Q: What does r2SCAN+rVV10 give for a free-standing (111) film of 6 cation layers cut from monoclinic (P21/c) ZrO2 (bare, doped with 2 Gd for Zr and 1 O vacancy per 49 Å² cell, dopants in the second cation layer) (remark: this method missed its lab check)?
A: The dopant segregation energy ΔE<sub>seg</sub> from the slab centre (negative when favoured) is -0.586 eV per Gd.

Q: What does r2SCAN on r2SCAN+rVV10 geometries give for an unsupported 6-cation-layer Hf<sub>0.5</sub>Zr<sub>0.5</sub>O<sub>2</sub> (001) slab cleaved from the antipolar Pbca phase (hkl for a, b, c = 10.0, 5.2, 5.1 Å, Hf and Zr on alternating planes, no adsorbates, 2 Gd_Hf and 1 V_O in each 53 Å² surface cell, dopants in the first subsurface cation layer) (remark: the same calculation in r2SCAN+rVV10 missed its lab check; includes a lasting rearrangement of the host; the doped film is only metastable with the dopants in the middle; includes a rearrangement of a face with the dopants in the middle)?
A: The dopant segregation energy ΔE<sub>seg</sub> from the slab centre (negative when favoured) is -0.610 eV per Gd.

Task: estimate the r2SCAN+rVV10 result for an unsupported 6-cation-layer HfO<sub>2</sub> (001) slab cleaved from the antipolar Pbca phase (Miller indices based on a 10.0 × 5.2 × 5.0 Å unit cell, unpassivated, 2 Gd_Hf + 1 V_O per 52 Å² cell, Gd in the first subsurface cation layer) (remark: this method missed its lab check; includes a move of the O vacancy to the surface; includes a rearrangement of a face with the dopants in the middle).
Answer: dopant segregation energy ΔE<sub>seg</sub> from the slab centre (negative when favoured) -0.363 eV per Gd